[GGA-PBEsol] barium molybdenum sulfide (BaMoS4) (I41/a, no. 88), uniaxial [001] strain of -3% (remark: doubtful: the result may have an error that comes from the set-up or the analysis): electron effective mass = 1.15 m0
[r²SCAN] HfMoN2 (P-6m2), -2% biaxial strain in the (0001) plane (remark: without LO-TO splitting): highest phonon wavenumber at q = 0 (without LO–TO splitting) = 564 1/cm
[PET-OMAD-S+D3(BJ) (machine-learned potential)] silver gold iodide (Ag3AuI4) (P3m1, no. 156): lowest optical phonon frequency at Γ (imaginary shown as negative) = 18.33 1/cm
[DFT-LDA] magnesium cadmium zinc oxide (MgCdZnO3) (Cm, no. 8), uniaxial [001] strain of +2%: mean atomic volume = 12.9 Å3/atom
[r²SCAN] HfRhGe (P-62m), +1% biaxial strain in the (0001) plane (remark: doubtful): strain-induced change in total energy = 1.842 meV atom⁻¹
[r²SCAN] Ti6BSi2 (P-62m, no. 189): electronic DOS in a window of about ±0.2 eV centered on the Fermi energy = 0.573 states/eV per atom
[GGA-PBEsol] tantalum niobium carbide (Ta3NbC4) (C2/m, no. 12), +1% biaxial strain parallel to (001): computed energy gap = 0.00 eV
[GW (G0W0 from PBE)] cubic SrZrO3 (Pm-3m): computed direct band gap = 5.273 eV
[GGA-PBE] Fe4Au2Ge2Si5 (C2/m, no. 12): lattice constant a = 12.90 Å, unit-cell parameter b = 3.692 Å, c = 8.172 Å, β (conventional cell) = 106.6 deg
[GGA-PBE] hafnium zirconium oxide (Hf3ZrO8) (P-42m, no. 111), uniaxial [001] strain of +0.5% (remark: doubtful): harmonic average of the effective mass of holes over crystal directions = 1.287 m0
[GGA-PBEsol] iron cobalt arsenide (FeCoAs2) (Pmn21, no. 31) (remark: doubtful): electronic DOS in a window of about ±0.2 eV centered on the Fermi energy = 0.357 states/eV per atom
[PET-OMat-S (machine-learned potential)] AlBAsSb (Pmm2, no. 25): mean atomic volume = 21.3 Å3/atom